Computed values

At the RPA@r²SCAN level, Ag1 In1 Pd1 Zn1 (No. 216) shows an enthalpy of formation of -0.31 eV per atom.

At the rev-vdW-DF2 level, Cu1 O4 Sn3 (No. 99) ((001) plane strained biaxially by +1%) shows a calculated band gap Eg of 0.00 eV.

According to DFT-r2SCAN, Ag2 Cu1 Ni1 Sn2 (No. 71) has an atomic volume of 17.9 Å^3/atom.

According to BLYP, Ba2 Pb1 Ru1 S6 (No. 123) has an atomic volume of 28.4 Å^3/atom.